DFT results

When a substitutional Y impurity at the Sn site in rutile SnO$_2$ [No. 136] (q = -1, defect density 1×10²⁰ cm⁻³, without phonon-carrier scattering, orientational average) is calculated with PBEsol (partly with r2SCAN force constants) + T-matrix and Boltzmann transport (remark: the same calculation in r2SCAN missed its lab check on dopants that give free carriers; the defect's scattering is probably a little low), the phononic thermal conductivity k$_{ph}$ at 200 K is 51.7 W/m-K, the phononic thermal conductivity k$_{ph}$ at 400 K is 24.2 W/m-K and the phononic thermal conductivity k$_{ph}$ at 600 K is 15.7 W/m-K. We ran DD-r2SCAN on a substitutional Ru impurity at the Hf site in monoclinic HfO$_2$ (total spin moment of 0 μB in the -2 charge state and 1 μB in the -3 charge state) (remark: one charge is never the lowest (negative U)) and found that its generalized coordinate change ΔQ, charge states -2/-3 is 12.82 amu^½ Å and its ΔR$_{max}$ between charge states -2 and -3 is 1.19 angstrom. We ran r2SCAN on HSE06 geometries on an aluminum–oxygen divacancy (V$_\text{Al}$–V$_\text{O}$) in theta-Al$_2$O$_3$ (charge +2, spin 3/2, on the Al site with 4 O at a mean 1.77 Å and the O site with 3 Al at a mean 1.83 Å, about Cs symmetry, nucleus: Al with 6 O at 1.85 to 1.93 Å, part of the defect, 3.52 Å from the atom with the most spin) (remark: the ground state is unsure; the isotropic part lacks core polarization) and found that its a$_{iso}$(²⁷Al) is -16.9 MHz and its ²⁷Al anisotropic hyperfine constant b (A∥ = a + 2b) is 0.31 MHz. We ran HSE06 on r2SCAN geometries on an In atom (bonded to 5 O; 3.83 Å from the defect) at interstitial H (charge +1; as a hydroxyl; nearest metals In at 2.4 Å, In at 2.6 Å, Ga at 2.9 Å, In at 3.0 Å and Ga at 3.1 Å) in amorphous InGaZnO4 (remark: such values missed their lab check, which had only other elements; a learned potential made the glass) and found that its ¹¹⁵In nuclear quadrupole coupling constant (C_Q) is 197 MHz. We ran scalar-relativistic PBE0 on an isolated pair of neutral He and La atoms (lowest electronic state found, spin-unrestricted) (remark: unlike r2SCAN's) and found that its excess of α over β electrons at an interatomic distance of 0.1 Å is 3, its excess of α over β electrons at an interatomic distance of 0.15 Å is 1, its excess of α over β electrons at an interatomic distance of 0.5 Å is 1, its excess of α over β electrons at an interatomic distance of 2.4 Å is 1, its excess of α over β electrons at an interatomic distance of 2.6 Å is 1 and its excess of α over β electrons at an interatomic distance of 2.8 Å is 1. When the gas-phase dissociative ionization e⁻ + GeMe3(SiMe3) → GeMe3⁺ + SiMe3 + 2 e⁻ is calculated with PBE0-D3(BJ)//ωB97X-D3(BJ) (remark: not checked against measurements), the thermochemical reaction threshold ΔE(0 K) is 9.42 eV. We ran DFT-r2SCAN on a freestanding 1.42-nm-thick (110)-oriented thin film of NiAl [No. 221] (at 300 K, for charge transport in the [1$\bar{1}$0] direction in a slab of 7 atomic planes) (remark: not checked against measurements) and found that its ballistic-limit G/W (chemical potential shift Δμ = -0.2 eV) is 15.2 G₀/nm, its ballistic-limit G/W (chemical potential shift Δμ = -0.1 eV) is 15.6 G₀/nm, its ballistic-limit G/W (chemical potential shift Δμ = +0.1 eV) is 17.1 G₀/nm and its ballistic-limit G/W (chemical potential shift Δμ = +0.2 eV) is 17.3 G₀/nm. We ran transition-state theory on optB88-vdW//r2SCAN+rVV10 on the reaction O-H* + Mo(C6H6)2 → O-Mo(C6H6)(C6H6·H)* at a full inhibitor layer of bis(dimethylamino)dimethylsilane (bound by SiMe2(NMe2)2 + H* → SiC4H12N* + C2H7N; 2.1 per nm²), less one molecule per cell, on amorphous SiO$_2$ surface bearing 4.1 OH groups per nm² (1.45 nm² surface unit cell, gas-phase pressure of 10 Pa) (remark: not checked against measurements; a spectator ligand has slipped on or left its metal; a structure isn't fully relaxed; one patch of a glass that a learned potential made; the reference layer relaxed to a lower form; the slab has a lower form; with estimated vibrations) and found that its log10(forward TOF / s⁻¹) at 250 °C, without the back reaction is -8.7. We ran DFT-PBEsol on the band of the rock of NH2 bonded to Al (mixed with the Al-N stretch of NH2 bonded to Al; 6 modes per cell) at the reacting site before the step N-H* + MoO2Cl2 → N-MoO2Cl* + HCl on AlN(10$\bar{1}$0) surface with each top-layer Al capped by one NH$_2$ and each top-layer N by one H (supercell cross-section 0.9 nm²) (remark: not checked against measurements) and found that its out-of-plane IR intensity per cell is 62 km/mol. When gaseous TaCl2I⁺ (doublet, cation of: dichloroiodotantalum) is calculated with ωB97X-D3(BJ), the zero-point vibrational energy (ZPVE) is 0.088 eV. When interstitial Si in LuSi [No. 63] is calculated with PBEsol + transition-state theory with r2SCAN vibrations (remark: the same calculation in r2SCAN missed its lab check on diffusion in compounds), the log₁₀ of the defect's own diffusivity parallel to c (cm²/s, not multiplied by defect concentration) at 300 °C is -11.6. We ran rev-vdW-DF2 on CO* → C* + O* on the Si-terminated (110) surface of Mo$_3$Si (remark: a much lower path may exist) and found that its d$_{TS}$(C-O), breaking bond is 1.88 angstrom, its absolute value of the transition-state imaginary frequency, frozen slab is 419 cm⁻¹, its net QTAIM charge on the adsorbate in the transition state is -2.24 e and its change in forward activation energy on including zero-point energy is -0.07 eV. When SiCl(CH$_3$)$_3$/W(110) is calculated with r2SCAN+rVV10//rev-vdW-DF2 (remark: the same calculation in rev-vdW-DF2 missed its lab check), the energy of adsorption (negative = exothermic) is -0.79 eV and the formation energy (gas-phase reference states: CH$_4$, SiH$_4$, HCl, H$_2$) is -1.14 eV. When an In atom (bonded to 5 O at 2.10 to 2.31 Å) in amorphous In-Ga-Zn-O (In:Ga:Zn = 1:1:4) (defect-free quenched configuration #3) is calculated with HSE06 on r2SCAN geometries (remark: such values missed their lab check, which had only other elements; a learned potential made the glass), the ¹¹⁵In nuclear quadrupole coupling constant (C_Q) is -130 MHz. We ran RPBE//r2SCAN+rVV10 on the etch step (*Ge)3GeF + HCl(g) → (*Ge)2GeClF + *GeH (HCl breaking the Ge-Ge back bond) on slab of Ge(111) whose top-layer atoms are each capped with one H (supercell cross-section 1.25 nm²) (remark: not checked against measurements) and found that its energy of adsorption before reaction (negative = favourable) is -0.07 eV and its product energy relative to the separated reactants is 0.78 eV. When SF6 adsorbed on fluorinated monoclinic ZrO2(-111), with 18.0 F per nm² (coverage 0.75 per nm², intact) is calculated with ωB97M-V//r2SCAN+rVV10 (remark: not checked against measurements; the surface is metastable, as it has a lower form), the adsorption energy, defined as E(adsorbate/surface) − E(surface) − E(free adsorbate) is -0.34 eV. We ran DFT-r2SCAN on monoclinic P21/c Hf$_{0.25}$Zr$_{0.75}$O$_2$ with uncompensated V_O on 1.56% of the O sites (zero external stress, random alloy modelled by one Zr$_{24}$Hf$_8$O$_{63}$ SQS) (remark: not checked against measurements) and found that its energy referenced to the polar Pca21 structure is -46.4 meV per formula unit. We ran r2SCAN-D4/SMD//B3LYP-D4 with 12 explicit outer waters on [Cr(NH$_3$)$_3$(H$_2$O)$_3$]³⁺(aq) + NH$_3$(aq) ⇌ [Cr(NH$_3$)$_4$(H$_2$O)$_2$]³⁺(aq) + H$_2$O (remark: the same calculation in ωB97M-V/SMD missed its lab check; the method's mean absolute error on like measurements is 1.9 log units) and found that its log₁₀ K$_{bind}$ (25 °C) is 2.4. When gaseous SiF2Br (name: bromodifluorosilyl radical) is calculated with CCSD(T)//ωB97X-D3(BJ), the adiabatic ionization energy is 8.35 eV. We ran rev-vdW-DF2 on the surface reaction CH$_3$NH$_2$* → CH$_2$NH$_2$* + H* on the Si-terminated MnP-type RhSi(011) surface (axes b < a < c) and found that its d$_{TS}$(C-H), breaking bond is 1.62 angstrom, its absolute value of the transition-state imaginary frequency, frozen slab is 909 cm⁻¹, its net QTAIM charge on the adsorbate in the transition state is -0.17 e and its change in forward activation energy on including zero-point energy is -0.18 eV. We ran ωB97X-D3(BJ) on the product complex that precedes separation into CH$_3$OH and Si(NH$_2$)(OSiH$_3$)$_3$ in the vapor-phase NH$_3$ + Si(OCH$_3$)(OSiH$_3$)$_3$ reaction (singlet; second reactant: a molecular model of a methoxy group; surface modeled: silica) and found that its ΔS(298 K, 1 bar) relative to separated reactants is -161.3 J/(mol K) and its net Hirshfeld charge on the first reactant moiety is 0.10 e. We ran harmonic transition-state theory on r2SCAN+rVV10//rev-vdW-DF2 on the surface reaction Zn(C$_2$H$_5$)(ads) + RuOF$_4$(ads) → Zn(C$_2$H$_5$)F(ads) + RuOF$_3$(ads) on Ru(0001) (remark: the same calculation in rev-vdW-DF2 missed its lab check on barriers; a lower minimum lies just before the saddle) and found that its common logarithm of the rate constant of the forward reaction in s⁻¹ per site, at 200 °C and unit coverages is 11.8, its common logarithm of the rate constant of the forward reaction in s⁻¹ per site, at 300 °C and unit coverages is 12.1 and its common logarithm of the rate constant of the forward reaction in s⁻¹ per site, at 400 °C and unit coverages is 12.3. We ran ωB97M-V//ωB97X-D3(BJ) on gaseous Mn(EtCp) (name: (ethylcyclopentadienyl)manganese) and found that its energy change on structural relaxation of the cation after vertical ionization is -0.25 eV and its energy of the optimised anion relative to the vertically formed anion is -0.13 eV. When Hf$_5$Ge$_3$ [No. 193] (relaxed using the r2SCAN functional) is calculated with DFT-r2SCAN, the mean Fermi velocity v$_F$ is 4.55 ×10⁵ m/s. When Ru(tmm)(CO) adsorbed on Ru/Si-terminated CsCl-type RuSi(110) (tmm: trimethylenemethane) is calculated with rev-vdW-DF2, the shortest Ru-Si distance (adsorbate Ru, surface Si) is 2.25 angstrom, the shortest adsorbate-surface Ru-Ru bond length is 2.73 angstrom, the shortest C-Ru distance (adsorbate C, surface Ru) is 2.17 angstrom, the longest intra-adsorbate Ru-C bond length is 2.21 angstrom, the max. C-C bond length (adsorbate) is 1.50 angstrom and the carbon–oxygen bond length in the adsorbate is 1.18 angstrom. When an H atom (neighbours Ga at 1.58 Å (which has 4 O), Zn at 2.09 Å (4 O); nearest O at 2.66 and 2.70 Å) at an O vacancy holding one H (charge 0; as H on metal; the missing O was bonded to 1 Ga and 3 Zn; nearest metals Zn at 1.4 Å, Ga at 1.8 Å, Ga at 3.2 Å, Zn at 3.4 Å and Ga at 3.6 Å) in amorphous In-Ga-Zn-O (In:Ga:Zn = 1:3:2) is calculated with DFT-r2SCAN (remark: a learned potential made the glass; this form is never the stable one in HSE06), the s contribution to the local spin moment in the PAW sphere is 0.000 electrons. We ran harmonic transition-state theory on rev-vdW-DF2 on the reaction Mo(C6H6)2* + O* → Mo(cyclo[CCHCHCHCHCH])(C6H6)* + OH* on Mo(110) (remark: this method missed its lab check on barriers) and found that its common logarithm of the rate constant of the forward reaction in s⁻¹ per site, at 200 °C and unit coverages is -0.5, its common logarithm of the rate constant of the forward reaction in s⁻¹ per site, at 300 °C and unit coverages is 1.8, its common logarithm of the rate constant of the forward reaction in s⁻¹ per site, at 400 °C and unit coverages is 3.5 and its log10 k$_b$ (s⁻¹ per site, unit coverages) at 300 °C is -19.8. When B on O's site in tetragonal BaTiO3 [P4mm] (on the 1b site with 2 Ti neighbours at a mean 2.05 Å) is calculated with DFT-r2SCAN (remark: the perfect host is probably unstable at 0 K), the number of unpaired spins in charge state +5 is 0.0, the number of unpaired spins in charge state -2 is 1 and the number of unpaired spins in charge state -3 is 0.0. When the aqueous conversion of [VO(C3H2O4)(OH)(H2O)2] (distorted octahedral, singlet, ligand bound by 2 carboxyl O) to [VO2(C3H3O4)(H2O)] (trigonal bipyramidal, singlet, ligand bound by 2 carboxyl O, protonated at carboxyl O) (balanced by liquid water; ligand, in any protonation state: malonate) is calculated with r2SCAN-D4/SMD//B3LYP-D4 with no outer waters (remark: not checked against measurements), the change in standard Gibbs free energy at 25 °C is 9.5 kJ/mol. When a random distribution of aluminum vacancies in CuAl$_2$ [No. 140] (c = 2.9/100 per lattice site, or 4% relative to Al sites only) is calculated with DFT-PBEsol, the root-mean-square displacement of atoms from their ideal lattice positions is 0.05 angstrom and the largest principal strain against the perfect crystal at equal volume (in any cell, uncertain by up to 2 points) is 1.2 %. When O solute at the 52.2° asymmetric (3 $\bar{4}$ 0)/(2 $\bar{1}$1 10) boundary, Σ75, in FCC Ir (most stable arrangement found, 5.41 solute atoms per nm²) is calculated with RPBE (remark: not checked against measurements; the solute changed the boundary's structure; a lower structure may exist), the mean E$_{seg}$ per solute from the lowest-energy site in bulk Ir, negative if bound is -2.30 eV. We ran DFT-r2SCAN on a Ga atom (bonded to 5 O; 3.29 Å from the defect) at an O vacancy holding one H (charge -1; as H on metal; the missing O was bonded to 3 In and 1 Zn; nearest metals In at 1.7 Å, In at 2.1 Å, In at 2.5 Å, In at 2.7 Å and Zn at 3.7 Å) in amorphous In-Ga-Zn oxide (In:Ga:Zn = 3:1:2) (remark: such values missed their lab check; a learned potential made the glass; it may ionize in a larger cell; metals trap two of the electrons, and in HSE06 such forms are almost never as stable as charge +1) and found that its gallium-71 quadrupolar coupling C_Q is 10.8 MHz and its EFG asymmetry parameter η is 0.68.